DFT results

Within PBE+D3(BJ), MoSSe (P-3m1, No. 164) is found to have a lowest optical phonon at the zone centre (negative if imaginary) of 32.33 cm⁻¹. Within GLLB-SC, BiLi2NbO6 (R3, No. 146) (uniaxially strained by +0.5% along [0001]) (remark: doubtful) is found to have a hole mass (harmonic mean over directions) of 2.953 m_e. Within DFT-PBE, Al6P5As (R3) is found to have a calculated smallest direct gap of 2.215 eV. Within DFT-PBE, C15 Al2Sc (Fd-3m, No. 227) is found to have a bulk modulus of 88 GPa.